DFT results

| Crystal | Symmetry | System | Method | Remark | Result | experiment |
|---|---|---|---|---|---|---|
| CSi3 | Pmmn, no. 59 | - | PBEsol | - | density of electronic states g(E) within roughly 0.2 eV on either side of the Fermi level 0.136 states/eV per atom | - |
| Hf5Al2N3 | R-3m, no. 166 | -1% uniaxial strain along [11-20] | PBEsol | - | density of electronic states g(E) within roughly 0.2 eV on either side of the Fermi level 0.342 states/eV per atom; E_strained − E_unstrained 1.449 meV per atom; axial stress under uniaxial loading (tensile positive) -3.123 GPa | - |
| Sc2PdCu | P4/mmm, no. 123 | - | r2SCAN | - | density of electronic states g(E) within roughly 0.2 eV on either side of the Fermi level 0.646 states/eV per atom; average Fermi velocity 5.419 10⁵ m/s; G_H 41.24 GPa; Young's modulus (Voigt–Reuss–Hill average) 109.5 GPa; C11 150.9 GPa; C12 83.30 GPa | - |
| CoTi3Cu4 | P4mm | on the lattice of CoNi3Cu4 | revTPSS | - | density of electronic states g(E) within roughly 0.2 eV on either side of the Fermi level 0.931 states/eV per atom | - |
| Ag2Al3 | I4/mmm, no. 139 | on the lattice of Ru2Al3 | SCAN+rVV10 | - | density of electronic states g(E) within roughly 0.2 eV on either side of the Fermi level 0.365 states/eV per atom | - |
| Ba2CaNbS6 | C2/m, no. 12 | at 4 GPa | r2SCAN | - | density of electronic states g(E) within roughly 0.2 eV on either side of the Fermi level 0.535 states/eV per atom | - |
| SnZn3 | Pm-3m, no. 221 | - | LDA | - | density of electronic states g(E) within roughly 0.2 eV on either side of the Fermi level 0.353 states/eV per atom; G_H 6.81 GPa; Young's modulus (Voigt–Reuss–Hill average) 19.86 GPa; C11 112.3 GPa; C12 58.84 GPa; C44 1.33 GPa | - |
| ZrIr2Co | P4/mmm, no. 123 | -2.4% biaxial strain in the (100) plane | PBEsol | doubtful: the average over energy may be far from the value at the Fermi level itself, and can even change the other way | density of electronic states g(E) within roughly 0.2 eV on either side of the Fermi level 0.864 states/eV per atom | - |
| DyIrAl2 | Cmcm | - | r2SCAN | not the ground state | density of electronic states g(E) within roughly 0.2 eV on either side of the Fermi level 0.995 states/eV per atom; degree of spin polarisation around E_F -43.70 %; largest atomic spin magnetic moment 4.801 Bohr magnetons | - |
| UCu2Ge2 | I4/mmm | - | r2SCAN | - | density of electronic states g(E) within roughly 0.2 eV on either side of the Fermi level 0.478 states/eV per atom; degree of spin polarisation around E_F 59.03 %; largest atomic spin magnetic moment 2.560 Bohr magnetons | ordered moment = 1.6 μB (ThCr2Si2 type, for U) |
| Ti2BiSb3 | Fmm2, no. 42 | -0.5% biaxial strain in the (001) plane | PBEsol | - | density of electronic states g(E) within roughly 0.2 eV on either side of the Fermi level 0.370 states/eV per atom; E_strained − E_unstrained 0.724 meV per atom; average in-plane stress (tensile positive) -0.958 GPa | - |
| In4PSb3 | R3m, no. 160 | -0.75% uniaxial strain along [0001] | HSE06 | - | density of electronic states g(E) within roughly 0.2 eV on either side of the Fermi level 0.026 states/eV per atom | - |
| MoWIr4Al2 | P4/mmm, no. 123 | - | r2SCAN | - | density of electronic states g(E) within roughly 0.2 eV on either side of the Fermi level 0.263 states/eV per atom | - |
| Pd4NiAuSn2 | Pmmm | - | MS1 | - | density of electronic states g(E) within roughly 0.2 eV on either side of the Fermi level 0.452 states/eV per atom | - |
| Ta2VW3 | P4/mmm, no. 123 | - | PBEsol | - | density of electronic states g(E) within roughly 0.2 eV on either side of the Fermi level 0.763 states/eV per atom | - |
| Zr4AuHgC2 | P-6m2 | - | PBEsol | - | density of electronic states g(E) within roughly 0.2 eV on either side of the Fermi level 0.618 states/eV per atom | - |